{"compound": "indium gallium oxide (amorphous, 1 In per 2 Ga)", "system": "O atom (bonded to 1 In and 2 Ga; 3.22 Å from the defect) (the lower in shift of 2 such) at an O vacancy holding one H (charge +1; as H on metal; the missing O was bonded to 1 In and 2 Ga; nearest metals Ga at 1.9 Å, Ga at 2.0 Å, In at 2.3 Å, In at 3.3 Å and Ga at 3.5 Å)", "method": "DFT (r2SCAN)", "remark": "not checked against measurements; a learned potential made the glass; without the cell's charged background, about 0.2 eV higher per unit of positive charge; with the core hole its sign may differ", "O 1s binding energy shift in the initial-state approximation, relative to the O mean in the pristine film [eV]": -0.46, "O 1s binding energy shift in the initial-state approximation, relative to the same atom without the defect [eV]": 0.07}
{"compound": "cubic Si", "space_group": "Fd3̄m, cubic", "system": "silicon recoil atom, bonded to 4 Si, 144-atom cell at 0 K, kicked along [0.84 -0.49 -1], 15° from pointing at a bonded neighbour, on a line that passes 0.6 Å from the Si atom 2.3 Å ahead, one trajectory after a recoil of 14.3 eV", "method": "PBEsol on r²SCAN geometries", "remark": "not checked against measurements", "maximum potential energy along the trajectory relative to the perfect crystal [eV]": 10.18}
{"compound": "Ir/Ta(110) (single adatom, 1.5% biaxial tensile strain)", "method": "r²SCAN+rVV10", "remark": "not checked against measurements", "ΔE_hop, easy direction [eV]": 0.816}
{"compound": "an isolated pair of neutral F and Ir atoms", "system": "lowest electronic state found, relative to the separate atoms", "method": "scalar-relativistic MP2", "remark": "not checked against measurements", "interaction potential at an internuclear distance of 0.6 Å [eV]": 548.3, "interaction potential at an internuclear distance of 0.7 Å [eV]": 303.5}
{"compound": "compacted amorphous SiO₂", "system": "one NO molecule, at one cell's lowest site, centred 2.82 Å from the nearest atom of the undisturbed glass, closest contact N to O 2.65 Å", "method": "rev-vdW-DF2 on r²SCAN+rVV10 geometries", "remark": "not checked against measurements; the glass is a bond-switching model; the search can miss sites where the gas takes an electron or reacts", "ΔE_sol (free gas → dissolved state, negative if exothermic) [eV]": -0.09}
{"compound": "InGaZnO₄ (amorphous, low density, 5.24 g/cm³)", "system": "Ga atom (bonded to 4 O; 3.82 Å from the defect) at interstitial H (charge +1; as a hydroxyl; nearest metals Ga at 2.4 Å, In at 2.6 Å, Zn at 3.2 Å, Zn at 3.4 Å and Ga at 3.8 Å)", "method": "LAK on r²SCAN geometries", "remark": "such values missed their lab check; a learned potential made the glass; the structure isn't a minimum in HSE06", "C_Q (e²qQ/h) of ⁷¹Ga [MHz]": 14.1}
{"compound": "the gas-phase dissociative electron attachment e⁻ + AlMe2(NSi2H6) → AlMe(NSi2H6)⁻ + CH3", "method": "r²SCAN-D4//ωB97X-D3(BJ)", "remark": "not checked against measurements", "0 K thermochemical threshold energy [eV]": 2.00}
{"compound": "O-site vacancy in 2:1 In:Ga amorphous oxide (cation atomic ratio)", "system": "mean over 4 sites with 4 In around the O site", "method": "hybrid DFT (HSE06)", "remark": "a learned potential made the glass; not checked against measurements", "lowest single-step vacancy migration energy, charge state +2 [eV]": 0.31}
{"compound": "SiPh(OMe)3 adsorbed on bare RuO2(110)", "system": "coverage 0.85 per nm², reacted: split into SiC8H11O2 (on O and Ru) and CH3O (on Ru), 1 Si-O bond opened", "method": "vdW-DF2", "remark": "the same calculation in r2SCAN+rVV10 missed its lab check; other products may be lower", "reactive adsorption energy from the gas (negative if exothermic) [eV]": -2.83}
{"compound": "an O vacancy near the interface of amorphous Al2O3 on amorphous InGa3Zn2O8", "system": "0.8 Å into the amorphous InGa3Zn2O8 from interface 2, total charge +1, reaction: H in the O vacancy → the vacancy + H on a nearby anion", "method": "HISS + transition-state theory with a kT/h prefactor", "remark": "one path at one site in one model; not checked against measurements", "base-10 logarithm of the zero-point-corrected forward rate in s⁻¹ at 125 °C": -14.2, "base-10 logarithm of the zero-point-corrected forward rate in s⁻¹ at 400 °C": -2.9, "common logarithm of the zero-point-corrected back-reaction rate in s⁻¹ at 125 °C": 1.6, "common logarithm of the zero-point-corrected back-reaction rate in s⁻¹ at 400 °C": 6.5}
{"compound": "5-layer MoS₂ with AbA CaC AcA CaC AbA stacking", "system": "sites lettered from the bottom, anions in capitals", "method": "optB86b-vdW", "remark": "not checked against measurements", "vacuum-aligned VBM (upper-side vacuum) [eV]": -5.568, "vacuum-aligned CBM (top-side vacuum reference) [eV]": -4.593}
{"compound": "the aqueous cleavage of the Si-N bond of Si(NH2)(OH)2-N(SiH3)2 (a cluster model of silicon nitride) by water (helped by H3PO4)", "system": "3 further explicit waters, etchant at 1 mol/L, associative path", "method": "ωB97M-V/SMD//B3LYP-D4", "remark": "this method missed its lab check", "Gibbs free energy of the reactant complex relative to the separated reactants at 25 °C [kJ mol⁻¹]": -6.9, "G_rel of the 1st TS (forming Si–O bond, 25 °C, zero at separated reactants) [kJ mol⁻¹]": 20.1, "Gibbs free energy of the first intermediate (adduct) relative to the separated reactants at 25 °C [kJ mol⁻¹]": 7.0, "ΔG of the second intermediate vs. separated reactants (adduct, 25 °C) [kJ mol⁻¹]": 5.7, "ΔG(separated reactants → H-transfer TS3) at 25 °C [kJ mol⁻¹]": 10.4, "relative Gibbs energy of intermediate 3 (adduct, 25 °C, separated reactants = 0) [kJ mol⁻¹]": -8.4}
{"compound": "the reaction CH3CH(CH2)OH* → CH3CH(CH)OH* + H* on Co(0001)", "method": "optB88-vdW//rev-vdW-DF2", "remark": "the same calculation in rev-vdW-DF2 missed its lab check", "energy barrier for the surface reaction from the adsorbed initial state [eV]": 0.49}
{"compound": "OH-terminated amorphous Ta₂O₅ (4.7 OH nm⁻²)", "system": "reaction OH* + EtOH → OEt* + H2O (EtOH = ethanol), 1.27 nm² cell", "method": "r²SCAN+rVV10", "remark": "not checked against measurements; one patch of a glass that a learned potential made; the slab has a lower form", "reaction energy from the separated reactants to the adsorbed products [eV]": -0.96, "ΔE, separated reactants → separated products [eV]": -0.31, "ΔE_des (gaseous product) [eV]": 0.65}
{"compound": "Ge", "space_group": "Fd-3m", "system": "interstitial Cu at the coherent twin boundary on (111), charge +1, relative to its lowest site in the bulk", "method": "r²SCAN (VASP)", "remark": "not checked against measurements", "site energy ΔE for 6-fold Ge coordination, 4.9 Å from the central plane of the planar defect [eV]": 0.002, "site energy ΔE for 4-fold Ge coordination, 7.0 Å from the central plane of the planar defect [eV]": 0.067, "site energy ΔE for 6-fold Ge coordination, 8.2 Å from the central plane of the planar defect [eV]": 0.009}
{"compound": "B–Cr pair (neutral atoms, isolated)", "system": "lowest electronic state found, classical scattering by the repulsive part of the potential, by centre-of-mass energy", "method": "scalar-relativistic PBE0", "remark": "not checked against measurements", "diffusion cross-section Q⁽¹⁾ at E = 100 eV [Å²]": 1.78, "diffusion cross-section Q⁽¹⁾ at E = 300 eV [Å²]": 1.00, "diffusion cross-section Q⁽¹⁾ at E = 1000 eV [Å²]": 0.426, "diffusion cross-section Q⁽¹⁾ at E = 3000 eV [Å²]": 0.169}
{"compound": "the reaction cyclo[SiSiSi]* → SiSiSi* on Mo(321)", "method": "optB88-vdW//rev-vdW-DF2", "remark": "not checked against measurements; an adsorbate's atoms are at most weakly bonded to each other", "reaction energy E_rxn, non-interacting separate adsorbates [eV]": -1.44}
{"compound": "freestanding (011)-oriented Hf₀.₅Zr₀.₅O₂ thin film 8 cation layers thick, cut from the ferroelectric orthorhombic Pca2_1 phase", "system": "polar axis c, Hf and Zr in alternate planes, at -3% biaxial strain, bare, faces named by its polarization as cut", "method": "r²SCAN+rVV10", "remark": "this method missed its lab check; the film left that phase as it relaxed, and what it became depends on the search", "relaxation of the metal-layer spacing d_7,8 compared with the bulk crystal (first layer on the positive side of the polarization) [%]": -32.8}
{"compound": "dissociation of adsorbed AlH₂I into adsorbed AlHI and H on the Al/Ir-terminated IrAl(110) surface", "method": "harmonic transition-state theory on optB88-vdW//rev-vdW-DF2", "remark": "the same calculation in rev-vdW-DF2 missed its lab check on barriers", "log10 of the fraction of gas-phase collisions with the surface that lead to reaction at 300 °C": 0.0}
{"compound": "bare TiN(100)", "system": "reaction Ru(dmbd)(CO)3 → Ru(CO)3* + dmbd* (Ru(dmbd)(CO)3 = tricarbonyl(2,3-dimethylbutadiene)ruthenium) at a full inhibitor layer of pyridine (bound by pyridine → C5H4N* + ½ H2; 4.5 per nm²), 1.78 nm² cell, gas at 10 Pa", "method": "transition-state theory on optB88-vdW//r²SCAN+rVV10", "remark": "not checked against measurements; from a constrained structure, not a true saddle; its electronic state is in doubt; the final products' energy is unknown; with estimated vibrations", "log10 of the net turnover frequency in s⁻¹ at 150 °C, neglecting competing reactions": -67.4, "log10 of the net turnover frequency in s⁻¹ at 250 °C, neglecting competing reactions": -55.2, "log10 of the net turnover frequency in s⁻¹ at 350 °C, neglecting competing reactions": -46.9}
{"compound": "rutile SnO₂", "system": "zinc substitutional on tin, charge -2, no free-carrier scattering, 1e20 defects/cm³, averaged over directions", "method": "PBEsol (partly with r²SCAN force constants) + T-matrix and Boltzmann transport", "remark": "the same calculation in r2SCAN missed its lab check on dopants that give free carriers; the change in the bonds probably reaches beyond the atoms calculated", "κL (300 K, defect mass perturbation only) [W/m-K]": 35.6}
{"compound": "Ia-3 phase of In₂O₃ in which lutetium substitutes for 6.25% of the indium atoms (1.9×10²¹ dopants per cm³)", "system": "periodic array of neutral dopants, site beside 6 O, at the undoped r2SCAN lattice, site symmetry 2, no spin-orbit coupling", "method": "LAK on r²SCAN geometries", "remark": "the same calculation in HSE06 missed its lab check; another form is close in energy, and other methods may prefer it", "calculated doped-minus-undoped band gap difference using the host-like band edges [eV]": 0.188}
{"compound": "OH-terminated amorphous Al₂O₃ (7.2 OH nm⁻²)", "system": "tricarbonyl(1,3-cyclohexadiene)ruthenium adsorbed, 1.11 nm² cell", "method": "rev-vdW-DF2//r²SCAN+rVV10", "remark": "not checked against measurements; one patch of a glass that a learned potential made; the slab has a lower form", "molecular ΔE_ads (negative for binding) [eV]": -0.79}
{"compound": "hydrolysis of the Ge–Si bond in the SiGe cluster model Ge(OH)₃-SiH₃ by H2O in aqueous solution", "system": "3 further explicit waters, in pure water, associative path", "method": "ωB97M-V/SMD//B3LYP-D4", "remark": "this method missed its lab check", "Gibbs free energy of the reactant complex relative to the separated reactants at 25 °C [kJ mol⁻¹]": 13.2, "Gibbs free energy of the first intermediate (adduct) relative to the separated reactants at 25 °C [kJ mol⁻¹]": 85.7, "ΔG_TS2 relative to the free reactants (Ge-Si breaking, T = 25 °C) [kJ mol⁻¹]": 171.9, "Gibbs free energy change at 25 °C from the separated reactants to the second intermediate, with the bond broken and a new group bonded to the central atom [kJ mol⁻¹]": 168.0, "product-complex free energy at 25 °C, referenced to the free reactants [kJ mol⁻¹]": -5.6}